DFT results

otherwise H-passivated Ge(001)-2×1 surface, reaction GeH2* → Ge* + H2(g) (elimination from an adsorbed fragment; the group's H leaves with one of its own H atoms) bridging the two atoms of one dimer (Ge and Ge), lateral cell area of 2.56 nm² / transition-state theory on rev-vdW-DF2//r²SCAN+rVV10 (remark: not checked against measurements; the surface rearranged as it relaxed) / log10 of k in 1/s for the activated step at a temperature of 300 °C 5.5 / log10 of k in 1/s for the activated step at a temperature of 400 °C 6.7 / log10 of k in 1/s for the activated step at a temperature of 500 °C 7.5
HfO₂/SiO₂ on strained Si₀.₇₅Ge₀.₂₅(001) with the in-plane lattice constant of Si, Si atom (bonded to 2 O at 1.64 to 1.66 Å, 1 Si at 2.31 Å and 1 Ge at 2.33 Å; bonded to the added O; 0.7 Å into the Si0.75Ge0.25 from the Si0.75Ge0.25/SiO2 interface at the channel's upper face) at a Si dangling bond (backed by one Ge, one O and one Si) with added OH (charge 0; 0.2 Å into the amorphous SiO2 from the Si0.75Ge0.25/SiO2 interface at the channel's upper face) in a stack / r²SCAN ΔSCF on HSE06 geometries (remark: atoms' shifts narrowly missed their lab check; one small model of the interface; the alloy is an ordered stand-in; the frozen core made Si's shifts 12% too large in test molecules) / Si 2p core-level shift relative to the same atom in the defect-free structure 0.50 eV
amorphous indium gallium zinc oxide with an atomic ratio of In:Ga:Zn = 1:1:2, Zn atom (bonded to 5 O at 1.97 to 2.26 Å), pristine, quenched model 8 / r2SCAN (remark: such values missed their lab check; a learned potential made the glass) / C_Q(⁶⁷Zn) 28.3 MHz / η_Q 0.52
corundum (Al₂O₃), Ag_Al, net spin moment: 1 μB for charge -1, 0 μB for charge -2 / DD-r²SCAN / mass-weighted lattice relaxation ΔQ between the -1 and -2 charge states 3.90 amu^½ Å / largest single-atom relaxation between charge states -1 and -2 0.34 angstrom
amorphous indium gallium zinc oxide with an atomic ratio of In:Ga:Zn = 5:1:6, random atom, pristine structure / r²SCAN ΔSCF (remark: not checked against measurements; a learned potential made the glass) / mean In 3d core-level binding-energy shift over 14 sites (relative to the In mean in the defect-free film) -0.06 eV / XPS binding-energy shift of In 3d from the indium average in the defect-free film (lowest value among 14 sites) -0.38 eV / In 3d binding energy minus its mean over In atoms in the defect-free film, highest of 14 sites 0.16 eV / In 3d XPS BE shift variability between sites (1 SD, n = 14) 0.17 eV / avg. ΔBE(In 3d) (6 sites bonded to 5 O, vs. mean In BE of the defect-free film) -0.05 eV / avg. ΔBE(In 3d) (8 sites bonded to 6 O, vs. mean In BE of the defect-free film) -0.08 eV
0.781 at.% O-substituted Ge (Fd-3m, impurity density 3.4×10²⁰ cm⁻³), periodic array of neutral dopants, at the undoped r2SCAN lattice, site symmetry mm2, no spin-orbit coupling, conduction band edge taken at L / LAK on r²SCAN geometries (remark: not checked against measurements; another form is close in energy, and other methods may prefer it; its carriers are neither clearly free nor bound) / Γ-valley energy relative to the conduction band minimum in the undoped host 0.032 eV / change with doping in the energy of the zone-centre valley relative to the conduction band edge -0.021 eV / energy of the conduction-band valley 0.81 of the way from the zone centre to X in the undoped crystal, measured from the conduction-band edge 0.300 eV / doping-induced shift of the conduction band valley at 0.81 of the way from Γ to X relative to the band edge 0.029 eV
clean Si(001)-2×1 with rebonded SB steps, reaction C2H2(g) → C2H2* (addition to dangling bonds; one C atom bonds to each site) at two neighbouring rebonded atoms at a step's foot (bare Si and bare Si), 4.73 nm² cell / r²SCAN+rVV10 (remark: a structure isn't fully relaxed; the steps were kept buckled, though a level form with spins is lower in some methods) / C–Si bond distance in the final state (FS) for the shorter of the two new bonds 1.91 angstrom / newly formed C-Si bond length in the product (longer of two) 1.92 angstrom
amorphous indium-zinc oxide (1:2 In:Zn), O atom (neighbours Zn at 1.83 Å (which has 3 O), Zn at 2.07 Å (4 O), Zn at 2.08 Å (4 O), Zn at 2.09 Å (4 O); 2.38 Å from the defect) at an O vacancy (charge +2; the missing O was bonded to 1 In and 3 Zn; nearest metals Zn at 2.1 Å, Zn at 2.3 Å, In at 2.6 Å, Zn at 2.9 Å and Zn at 2.9 Å) / HSE06 on r²SCAN geometries (remark: such values missed their lab check; a learned potential made the glass) / C_Q(¹⁷O) 4.25 MHz / η_Q 0.29